DFT results

We ran HSE06-D3//r2SCAN+rVV10 on BCl3 adsorbed on the bare a-Al2O3 surface (a = amorphous) (coverage 0.90 per nm², reacted: split into BCl2 (on Al and O) and Cl (on Al), 1 B-Cl bond opened) (remark: not checked against measurements; one small patch, and a learned potential made the glass; other products may be lower) and found that its reactive adsorption energy E_ads vs. gas-phase adsorbate (more negative = stronger binding) is -3.37 eV.
When interstitial H in amorphous In-Ti oxide (In:Ti = 5:1) (mean over sites) is calculated with hybrid DFT (HSE06) (remark: a learned potential made the glass; not checked against measurements; the RPA puts such levels lower in energy; single trapped electrons weren't searched, and may be lower in hybrids; some of its traps are shallow in r2SCAN, and may ionise in a larger cell), the transition level (+1/-1) below Ec is -0.59 eV and the (+1/-1) charge transition level below the conduction band minimum, after any downhill hop in each charge state is -0.60 eV.
When Cu substituting for Ti in anatase TiO2 (net spin 5 μB at charge +2 and 4 μB at charge +1) is calculated with r2SCAN + one-dimensional multiphonon theory with HSE06 coupling (remark: the same atoms are lower as another defect; the host also self-traps holes; from an extrapolated curve; such values missed their lab check badly, and real capture can be far faster), the direct multiphonon hole capture cross-section at 300 K, charge state +1 is 5.9e-18 cm².
When a pair made of a vacant O site and Ga substituting for Ge in tetragonal GeO2 (charge 0, spin 1/2, about Cs symmetry, nucleus: Ge with 5 O at 1.86 to 1.93 Å, with the most spin) is calculated with r2SCAN on HSE06 geometries (remark: this charge is never the stable one), the CQ(⁷³Ge) is -17.6 MHz and the spin density integrated over the atom's Voronoi cell is 0.358 electrons.
We ran r2SCAN+rVV10 on the reaction Zr(HCOO)3* + F* + HCOOH(g) → Zr(HCOO)4* + HF(g) at the added Zr atom (originally bonded to 6 F) on β-ZrF4(100) plus one ZrF4 formula unit (1.54 nm² cell) (remark: not checked against measurements) and found that its energy of reaction for ligand uptake is 0.12 eV.
When Cr substituting for Hf in ZrHfO4 [#7] (net spin 2 μB at charge 0 and 3 μB at charge -1) is calculated with HISS (remark: this method missed its lab check), the acceptor level (0/-1) above Ev is 1.80 eV and the acceptor level (0/-1) below Ec is 4.69 eV.
We ran DFT (r2SCAN) on a pair made of Si on a lattice site and Bi on a lattice site in diamond-cubic Ge [#227] (at the measured lattice, charge +1, C3v symmetry, local vibrational mode: the 2nd highest of 2, mainly a stretch of Bi-Si) and found that its proportion of the vibrational mode's kinetic energy localised on the silicon of the defect is 0.85, its squared amplitude of the normalized mass-weighted eigenvector on a Bi atom 2.64 Å from the defect Si is 0.04, its mode KE fraction on one Ge at 2.39 Å from defect Si (max. of 3 values) is 0.03, its kinetic energy fraction of the mode localized on the 2nd largest contributor of the 3 Ge neighbors at 2.39 Å from the defect Si is 0.03, its kinetic energy fraction of the mode localised on the 3rd largest contributor of the 3 Ge neighbours at 2.39 Å from the defect Si is 0.03 and its displacement angle θ relative to ⟨111⟩ (defect Si) is 0 degrees.
When cleavage of the ring–SiH2 bond in cyclo[C(CH3)(SiH2)CHCHCHCH]*, giving (MeCp)* and SiH2*, on the (021) face of ZrSi2 terminated by Si (axes c < a < b) is calculated with harmonic transition-state theory on optB88-vdW//rev-vdW-DF2 (remark: the same calculation in rev-vdW-DF2 missed its lab check on barriers), the log10 of the forward rate constant in s⁻¹ at 200 °C is 5.8, the log10 of the forward rate constant in s⁻¹ at 300 °C is 7.2, the log10 of the forward rate constant in s⁻¹ at 400 °C is 8.2 and the log10(k_rev/s⁻¹) at 300 °C, per site at unit coverages is 2.5.
We ran DFT (r2SCAN) on Y:HfO2 in the antipolar Pbca phase, 12.5 cation% Y, with compensating V_O on 3.12% of O sites (clamped to the polar phase's (001) plane at -2% biaxial strain, in its own lowest orientation, one quasi-random Hf28Y4O62 cell) (remark: not checked against measurements) and found that its min(apc, bpc, cpc) is 4.967 Å, its median of the three pseudocubic lattice parameters is 5.156 Å and its longest edge of the pseudocubic cell is 5.280 Å.
When a Ga atom (neighbours O at 1.83, 1.83, 1.86 and 1.92 Å; nearest metal Zn at 2.90 Å; 2.47 Å from the defect) at interstitial H (charge +1; as a hydroxyl; nearest metals Ga at 2.5 Å, In at 2.6 Å, Ga at 2.6 Å, In at 2.7 Å and In at 2.8 Å) in amorphous mixed oxide of indium, gallium and zinc in the atomic proportions 3:2:1 is calculated with r2SCAN ΔSCF (remark: not checked against measurements; a learned potential made the glass; without the cell's charged background, about 0.2 eV higher per unit of positive charge), the Ga 2p core-level shift (CLS) from the mean Ga binding energy in the pristine film is -0.07 eV.
We ran r2SCAN molecular dynamics on one impact of a neutral 25 eV Ar atom on low-quartz SiO2(0001) with 2.8 HCl per nm² in addition to 9.7 geminal silanols per nm² (incident along the normal, aimed at a point 0.1 Å from the highest Si atom, on a line that passes 1.83 Å from H 1.2 Å above the top and 1.46 Å from H 0.7 Å above the top, slab at 0 K, depths below the host's highest atom, negative above it) (remark: the total energy wasn't well conserved; one trajectory, not a mean) and found that its E_kin of the slab at 291.1 fs is 6.60 eV and its E_kin of the slab at 413.3 fs is 4.72 eV.
We ran BEEF-vdW on rev-vdW-DF2 geometries on an ordered monolayer of the sulfonic acid C8H18O3S (R-SO3H → RSO3* + H*, R = octyl, H* on a surface anion) on bare tetragonal SrTiO3(001), SrO-ended (remark: not checked against measurements; a small difference, which magnifies errors) and found that its differential reaction energy per molecule from 2.20 to 3.30 molecules/nm² (negative = favorable) is -3.1 eV and its differential reaction energy per molecule from 3.30 to 4.95 molecules/nm² (negative = favorable) is -1.4 eV.
When an adatom of Ni on the Se face on free-standing monolayer WSSe (Janus 2H) is calculated with r2SCAN+rVV10+SOC (remark: such values missed their lab check), the donor level (+1/0) above Ev is -0.35 eV, the donor level (+1/0) below Ec is 1.93 eV, the position of the +1/0 defect transition level relative to E_vac is -5.78 eV, the acceptor level (0/-1) above Ev is 1.94 eV, the acceptor level (0/-1) below Ec is -0.36 eV and the position of the 0/-1 defect transition level relative to E_vac is -3.48 eV.
When gaseous V(NCO)4⁺ (singlet, cation of: tetrakis(isocyanato)vanadium) is calculated with ωB97X-D3(BJ), the Hirshfeld charge on V is 0.73 e and the Hirshfeld charge on each isocyanato ligand is 0.07 e.
We ran r2SCAN+rVV10//rev-vdW-DF2 on SiHCl2 adsorbed on Si-terminated MnP-type RhSi(011) (axes b < a < c) precovered with 12.6 Si per nm² (1.58 nm² cell) (remark: the same calculation in rev-vdW-DF2 missed its lab check on clean surfaces; an adsorbed state may be short-lived; the search may have missed a lower arrangement of the layer) and found that its shift in adsorption energy vs. the clean surface (positive if weaker) is 0.67 eV.
When CuAl2 (θ phase) (211) twin boundary with Zr on Al sites (substituting on the most compressed Al site, one solute atom per 0.74 nm²) is calculated with DFT (r2SCAN) (remark: not checked against measurements), the E_seg vs. substitutional solute in bulk CuAl2 (E_seg < 0: segregation favored) is 0.57 eV.
When aqueous Al-O scission with H2PO4⁻ as the etching species (Al(OH)2(H2O)-OAl(OH)2(H2O) cluster for Al2O3) (3 further explicit waters, etchant at 1 mol/L, an alternative to the lowest path found, a path on which the metal first binds the new group) is calculated with ωB97M-V/C-PCM//B3LYP-D4 (remark: this method missed its lab check; the metal has fewer neighbors than in many solids, so may react far more easily than its film; the metal may hold too few waters; ωB97M-V's barriers on metals are below measured ones; forms with a further bridge, which can be much lower, were left out), the activation free energy at 25 °C (largest rise from the reactants or any earlier minimum) is 35.6 kJ/mol.
We ran hybrid DFT (HSE06) on the nitrogen vacancy with an added oxygen atom near the interface of Si3N4 deposited on the polar faces of GaN (1.5 Å into the amorphous Si3N4 from interface 1, the Ga face, (0001), of GaN against Si3N4) (remark: one site in one model) and found that its net spin polarization N↑ − N↓ in charge state -1 is 0.00 μ_B, its d(O–Si), shortest bond of the O atom, q = -1 is 1.608 Å and its intrinsic atomic orbital charge, O atom, q = -1 is -0.92 e.
We ran r2SCAN on HSE06 geometries on Mg on Al's site next to Y on Al's site in wurtzite AlN [P63mc] (charge +1, spin 1, about C1 symmetry, nucleus: Al with 4 N at 1.86 to 1.94 Å, 4.69 Å from the atom with the most spin) (remark: the isotropic part lacks core polarization) and found that its isotropic component of the aluminum-27 hyperfine interaction is -12.0 MHz and its ²⁷Al anisotropic hyperfine constant b (A∥ = a + 2b) is 0.76 MHz.
We ran harmonic transition-state theory on rev-vdW-DF2 on Al(CH3)2Cl* → Al(CH3)2* + Cl* on Al/Ir-terminated IrAl(110) with 2.9 preadsorbed PF3 per nm² (1.02 nm² cell) (remark: this method missed its lab check on clean surfaces' barriers; no saddle was found on the path; may be too fast, as any rise to the separated fragments isn't counted) and found that its log10 of the reactive sticking coefficient at 300 °C, neglecting site blocking by the layer is 0.0.
When an In atom (neighbours O at 2.05, 2.06, 2.10, 2.21 and 2.22 Å; nearest metal Ga at 3.30 Å; 6.01 Å from the defect) at an O vacancy holding one H (charge 0; as H on metal; the missing O was bonded to 2 In and 1 Ga; nearest metals In at 2.0 Å, In at 2.1 Å, Ga at 2.2 Å, Ga at 3.4 Å and In at 3.5 Å) in a-InGaZnO4 obtained at a quenching rate of 270 K ps⁻¹ is calculated with LAK on r2SCAN geometries (remark: a learned potential made the glass; the structure isn't a minimum in HSE06; this form is never the stable one in HSE06), the s-orbital spin population in the atom's PAW sphere is 0.001 electrons, the spin-up minus spin-down p occupancy of the atom's PAW sphere is 0.002 electrons and the atomic d spin population ρd within the PAW radius is 0.001 electrons.
We ran r2SCAN+rVV10 on a free-standing (001) slab of monoclinic (P21/c) ZrO2 with 6 cation layers (2×1 cell, bare, doped with 1 La for Zr and 1 interstitial H per 54 Å² cell, dopants in the second cation layer) (remark: this method missed its lab check) and found that its E_seg vs. slab center (negative favors segregation) is -0.919 eV per La.
We ran r2SCAN molecular dynamics on one impact of a neutral 25 eV F atom on clean monoclinic HfO2(-111) surface (incident along the normal, aimed at a point 0.1 Å from the highest Hf atom, on a line that passes 1.69 Å from O at the top and 0.10 Å from Hf 0.9 Å below the top, slab at 0 K, depths below the host's highest atom, negative above it) (remark: the pseudopotentials make the closest collision's repulsion too high; one trajectory, not a mean) and found that its depth coordinate of the projectile at time 23.9 fs is -0.72 Å, its depth coordinate of the projectile at time 28.7 fs is -1.35 Å, its depth coordinate of the projectile at time 33.6 fs is -1.97 Å and its depth coordinate of the projectile at time 38.7 fs is -2.59 Å.
We ran ωB97M-V//r2SCAN+rVV10 on SiH2(NEt2)2 adsorbed on Si(100)-(2×1), with one NH2 and one H on each dimer, and every NH2 on the same side of the row (coverage 0.42 per nm², intact) (remark: not checked against measurements) and found that its E_slab+ads − E_slab − E_ads,free is -0.76 eV.